{"formula": "an O dangling bond (backed by one Si) with added F near the interface of SiO2 on Si(001) (model 3)", "case": "5.4 Å into the amorphous SiO2 from interface 1", "xc": "HISS", "remark": "one site in one model; the site was built around H, so may be tight; a lower structure may be missing; the passivant doesn't stay bonded at the defect; the defect moves or rebonds away from this site; not checked against measurements", "energy gain on capture of a free F atom (positive if bound) without change of the charge state -1 [eV]": 2.35, "E_bind (isolated F atom reference, EF = E_VBM(Si), > 0 if bound) [eV]": 2.17, "energy required to remove F as a free atom with EF at the center of the Si bandgap [eV]": 2.35, "F binding energy with respect to the isolated atom, Fermi energy at the conduction-band edge of Si (positive if binding is favourable) [eV]": 2.35}